Calculated properties

| Crystal | Symmetry | System | Method | Remark | Result |
|---|---|---|---|---|---|
| Nb2VN3 | Cm | - | optB86b-vdW | - | computed band gap 0.00 eV |
| cubic Ba₂AlBiO₆ | Fm-3m, no. 225 | - | PBEsol | - | bulk modulus K 140 GPa |
| Hg2ZnSb2 | P3m1 | +0.5% biaxial strain in the (0001) plane | PBEsol+D3(BJ) | - | density of states N(E) averaged over approximately EF ± 0.2 eV 0.423 states/eV per atom |
| CoPt3Fe12 | P4/mmm | - | TM | - | net magnetic moment μ 2.25 μB/atom |
| cubic W₂CrMn | Fm-3m, no. 225 | using the Nb₂CrMn cell parameters | PBEsol | - | elastic tensor component C12 153.0 GPa; elastic tensor component C44 95.40 GPa; largest on-site spin moment 0.205 Bohr magnetons; Poisson's ratio νH in the Hill approximation 0.305; polycrystalline longitudinal sound velocity 5.125 km s⁻¹; polycrystalline transverse sound velocity 2.713 km s⁻¹ |
| TiCo3Ni2 | Amm2 | - | PET-OMat-S (machine-learned potential) | without LO-TO splitting | highest optical phonon frequency at Γ 278 cm^-1 |
| monoclinic Zr₃PdNi₃Bi₄ | Pm, no. 6 | - | r2SCAN | - | cell volume per atom 20.9 Å3/atom |
| tetragonal AgNaIn₂Te₄ | I-42m, no. 121 | using the AgCuIn₂Te₄ cell parameters | PBEsol | - | computed minimum direct band gap 0.425 eV |